Formula, Symmetry, Theory, Remark, Magnetization M [μ_B/atom], experiment
antimony orthophosphate, P2₁/m, BEEF-vdW, -, 0.00, -
hafnium germanate, I4₁/amd, r²SCAN, -, 0.00, -
KPrO₂, R-3m, r²SCAN, 4f moments left out, 0.00, -
WReSiB, I4₁/amd, r²SCAN, -, 0.00, -
Y₂H₃Se, P4/nmm, r2SCAN+rVV10, -, 0.00, -
Nb₄ZnGe₃, I4/mcm, r²SCAN, -, 0.00, -
RhTeCl, Pmmn, r2SCAN+rVV10, -, 0.00, -
ThIr₂B₂, Fddd, PBE, -, 0.00, -
Li₂RhPb, F-43m, r2SCAN+rVV10, -, 0.00, -
Hf₉Pb₄C₆, P-3m1, r2SCAN+rVV10, -, 0.00, -
Ba₄Bi₂Sb₂O₁₁, Pm, r²SCAN, -, 0.00, -
TiV₂C, P4/nmm, r2SCAN+rVV10, -, 0.00, -
Cs₃BeF₅, I4/mcm, r²SCAN, -, 0.00, -
NpCdSn₂, P4/mmm, r²SCAN, -, 0.00, -
NaLaGe, Pnma, r²SCAN, -, 0.00, -
Cs₂AgBr₃, Pnma, r2SCAN+rVV10, -, 0.00, -
CaAuBi, F-43m, r2SCAN+rVV10, -, 0.00, -
ThCr2Si2-type PrNi2As2, I4/mmm, r²SCAN, 4f moments left out, 0.00, -
1T-ZrTe2, P-3m1, r²SCAN, -, 0.00, -
Ag₂HfS₃, Cmce, r²SCAN, -, 0.00, -
barium metaniobate, Pbam, r2SCAN+rVV10, -, 0.00, -
CoGeTe, Pbca, r²SCAN, -, 0.00, -
LuIrGa, Pnma, r²SCAN, -, 0.00, -
Al6C3N2, R-3m, r²SCAN, -, 0.00, -
Pd3Ga4Sn3, Im-3m, r2SCAN+rVV10, -, 0.00, -
DyNiAl, P-62m, r²SCAN, 4f moments left out, 0.00, "saturation moment per atom 2 μB (Fe2P type, polycrystal, 4 K, vibrating sample magnetometer)"
TlAsO3, R-3, vdW-DF3-opt2, -, 0.00, -
Li2SiO3, C2221, PBEsol, -, 0.00, -
ThGeS, I4/mmm, PBE, -, 0.00, -
Sr₂NiTiO₆, Fm-3m, r2SCAN+U, -, 0.00, -
Ba4Ag3F11, R3m, r2SCAN+rVV10, -, 0.00, -
Sc₆Pt₂Be, P-62m, r²SCAN, -, 0.00, -